Computed values

Pt4Y (No. 74), element: Pt; r2SCAN, initial state alone; average platinum 4f7/2 XPS binding energy (initial-state estimate): 70.75 eV; span of 4f7/2 core-level energies over all platinum sites without final-state effects: 0.15 eV